Calculated properties

Eu5Ta4O15 (P-3m1) by PBE+U => formation energy per atom -3.4 eV/atom
PbCl2-type SnCl2 by r²SCAN+rVV10 => formation energy per atom -1.2 eV/atom; vs expt.: formation enthalpy -325.1 kJ/mol (298 K)
orthorhombic Ni2Si (Pnma) by PET-OMat-S (machine-learned potential) => formation energy per atom -0.5 eV/atom; vs expt.: formation enthalpy -132 kJ/mol (anti-PbCl2 type, low-temperature form, 298 K)
hexagonal ordered Si0.5Ge0.5 (P63/mmc) by DFT (PBE) => formation energy per atom 0.3 eV/atom
orthorhombic WHf3O8 (Cmmm) by DFT (PBE) (remark: doubtful) => formation energy per atom -2.9 eV/atom
orthorhombic ordered Zr0.5Ti0.5NCl (Pmm2) by DFT-LDA => formation energy per atom -2.0 eV/atom
rhombohedral Li2SnWSe6 (R3) by PET-OMat-S (machine-learned potential) => formation energy per atom -0.5 eV/atom
cubic ordered ZrSe0.75S0.25 (Pm-3m) by PW91 => formation energy per atom -1.1 eV/atom
orthorhombic GeSiCSn (Pmm2) by rSCAN (remark: doubtful: it includes the strain energy of another functional's geometry) => formation energy per atom 0.4 eV/atom
SnGe3Si2N8 (Pm) by DFT (PBEsol) (remark: doubtful) => formation energy per atom -0.4 eV/atom
cubic Cs2CdPbF6 (Fm-3m) by PBEsol+D3 => formation energy per atom -2.5 eV/atom
trigonal Au3Ag3In2Sn (P3m1) by r²SCAN+rVV10 (remark: doubtful: it includes the strain energy of another functional's geometry) => formation energy per atom 0.0 eV/atom
orthorhombic Zn2SnS2Se (Imm2) by DFT (PBE) (remark: doubtful: it includes the strain energy of another functional's geometry) => formation energy per atom -0.4 eV/atom
monoclinic Ge2Pb5C (Pm) by DFT (PBE) => formation energy per atom 0.5 eV/atom
W2SeTe3 (P-6m2), P3m1 order with 0% unlike pairs by rev-vdW-DF2 => formation energy per atom -0.2 eV/atom
rhombohedral ordered Sc0.4In0.2Ga0.4N (R-3m) by optB88-vdW (remark: doubtful: it includes the strain energy of another functional's geometry) => formation energy per atom -0.9 eV/atom